First-principles data

Formula & Space group & Functional & Result \\
\hline
BeCd$_{2}$S$_{3}$ & P3m1, trigonal & DFT (r2SCAN) & min. optical phonon freq. at Γ (imag. as negative) 26.81 cm^-1; average high-frequency dielectric constant 5.358; direction-averaged n(0) 2.315 \\
VMnCd & I4mm, tetragonal & hybrid DFT (HSE06) & min. optical phonon freq. at Γ (imag. as negative) 135.2 cm^-1 \\